Co2 Fe3 Pt5 in #10 by BEEF-vdW => theoretical bandgap 0.0 eV